GGA-PBEsol run on Nb3Se (niobium selenide) (Pm-3n, cubic) (remark: without LO-TO splitting) finished: highest optical phonon frequency at Γ = 286 cm⁻¹
SOGGA run on Zr-Ga compound ZrGa2 (P6/mmm, hexagonal), +1.5% shear strain between [0001] and [11-20] (remark: without LO-TO splitting) finished: highest optical phonon frequency at Γ = 303 cm⁻¹
MACE-MPA-0 (machine-learned potential) run on Ca2Cu3Sb (calcium copper antimonide) (R-3m, rhombohedral) (remark: doubtful: it relaxed to a cell whose proportions differ from the given one's by over 8%) finished: ΔH_f = -0.25 eV/atom
MACE-MPA-0 (machine-learned potential) run on Zr-Pt-Cu-Sn compound ZrPtCuSn (F-43m, cubic) finished: atomic volume = 17.8 Å^3/atom
AM05 run on SrCa4CdS6 (strontium calcium cadmium sulfide) (C2/m, monoclinic) (remark: doubtful: it includes the strain energy of another functional's geometry) finished: ΔH_f = -1.80 eV/atom
PET-OMat-S (machine-learned potential) run on HfZr2TiO8 (hafnium zirconium titanium oxide) (P-42m, tetragonal), -0.5% biaxial strain in the (100) plane finished: E_strained − E_unstrained = 0.672 meV per atom, average in-plane stress (σ_xx + σ_yy)/2 (tensile > 0) = -1.988 GPa
PET-OMAD-S (machine-learned potential) run on Ga3Sb2N (Cmc21) finished: ΔE_mix vs. P63mc GaN and P63mc GaSb = 163.2 meV per atom
MS0 run on Pt-Pd compound PtPd3 (P-6m2, hexagonal) finished: density of states N(E) averaged over approximately E_F ± 0.2 eV = 1.825 states/eV per atom, Fermi velocity averaged over the Fermi surface = 2.824 10⁵ m/s, ΔE relative to Pm-3m = 36.43 meV per atom
SevenNet-0 (machine-learned potential) run on Pd9Mg2Cd (P-3m1) (remark: without LO-TO splitting) finished: highest optical phonon frequency at Γ = 208 cm⁻¹
PET-MAD-S 1.6+D3(BJ) (machine-learned potential) run on SnHfS2Se2 (P-3m1, trigonal) finished: atomic volume = 24.1 Å^3/atom
WC run on ScHfNbO6 (P-31c) (remark: doubtful: it includes the strain energy of another functional's geometry) finished: ΔH_f = -3.19 eV/atom
GGA-PBEsol run on B2 AlPd (Pm-3m, cubic), +2.4% biaxial strain in the (001) plane (remark: doubtful: the k-mesh, or the interpolation on it, may be too coarse; without LO-TO splitting) finished: highest optical phonon frequency at Γ = 229 cm⁻¹
GGA-PBEsol run on Pt-In compound Pt5In (P-62m, hexagonal), -1.6% biaxial strain in the (0001) plane finished: calculated energy band gap = 0.00 eV
GGA-PBEsol run on Ba2YAg5S6 (C2/m), +1% biaxial strain in the (010) plane, other dimensions held finished: E_strained − E_unstrained = 1.999 meV per atom, average in-plane stress (σ_xx + σ_yy)/2 (tensile > 0) = 1.412 GPa
HSE run on Mg-Zr-Co compound MgZrCo (Cmcm, orthorhombic) finished: calculated energy band gap = 0.00 eV
r²SCAN run on SnPb4STe4 (R3m, rhombohedral) (remark: without LO-TO splitting) finished: highest optical phonon frequency at Γ = 184 cm⁻¹
GGA-PBEsol run on CsRbCaH4 (cesium rubidium calcium hydride) (I4mm, tetragonal), +4.5% shear strain between [100] and [001] finished: static relative permittivity = 9.5
TM run on TiNbCoSi2 (titanium niobium cobalt silicide) (I-4m2, tetragonal) finished: magnetic moment = 0.40 μB per atom
GGA-PBEsol run on Hf-Ti-Cu-In compound HfTiCu4In2 (P4/mmm, tetragonal) finished: ΔH_f = -0.17 eV/atom
DD-RSH-CAM run on 3R-MoSSe (R3m, rhombohedral), at 6 GPa finished: calculated smallest valence-to-conduction band gap at the same k-point = 2.097 eV
GGA-PBEsol run on ordered Mg0.75Zn0.25Se (Amm2, orthorhombic), +2% biaxial strain in the (010) plane, other dimensions held finished: E_strained − E_unstrained = 7.032 meV per atom, average in-plane stress (σ_xx + σ_yy)/2 (tensile > 0) = 2.053 GPa
r²SCAN run on BiLi2RbBr3Cl3 (P1, triclinic), +0.5% biaxial strain in the (100) plane finished: unit cell dimension a = 6.799 Å, lattice parameter b = 6.843 Å, lattice parameter c = 8.977 Å, density ρ = 3.340 g/cm^3, average nearest-neighbor distance ⟨d_NN⟩ = 2.690 Å, min. Rb–1NN distance = 3.276 Å
PET-OMAD-S (machine-learned potential) run on A7 elemental antimony, +1.12% shear strain between [1-100] and [0001] finished: lowest optical phonon frequency at Γ (imaginary shown as negative) = 88.82 cm⁻¹
r²SCAN run on InGa2AlSb4 (indium gallium aluminum antimonide) (P-42m, tetragonal) (remark: without LO-TO splitting) finished: highest optical phonon frequency at Γ = 310 cm⁻¹
GGA-PBEsol run on ordered MgSe0.5Te0.5 (R-3m, rhombohedral) finished: calculated energy band gap = 0.46 eV
GGA-PBEsol run on thortveitite (scandium pyrosilicate) (C2/m, monoclinic), -0.5% uniaxial strain along [001] finished: lowest optical phonon frequency at Γ (imaginary shown as negative) = 135.9 cm⁻¹, direction-averaged optical dielectric constant = 3.598, static refractive index n(0) averaged over directions = 1.897 [lab value: unstrained Sc2Si2O7 (thortveitite, C2/m): refractive index 1.793 (single crystal, at 589 nm, middle principal value)]
SCAN+rVV10 run on cubic cadmium monosulfide (F-43m, cubic), +6.75% shear strain between [001] and [110] finished: E_strained − E_unstrained = 9.185 meV per atom, shear component of the stress tensor = 1.696 GPa
r²SCAN run on Cu2SiTe3 (Imm2, orthorhombic) finished: atomic volume = 26.0 Å^3/atom
SevenNet-l3i5 (machine-learned potential) run on NiAs-type MgSe (P63/mmc) finished: atomic volume = 21.0 Å^3/atom
MACE-MPA-0 (machine-learned potential) run on Ca4Mn4Sn3Ge (calcium manganese tin germanide) (I4mm, tetragonal) (remark: not the ground state) finished: atomic volume = 24.4 Å^3/atom
r²SCAN run on Bi3Zn2Ca2Ba2As (Cm, monoclinic) finished: ΔH_f = -0.93 eV/atom
HISS run on W-Ni-Sn compound WNi6Sn (P4/mmm, tetragonal) finished: density of states N(E) averaged over approximately E_F ± 0.2 eV = 0.486 states/eV per atom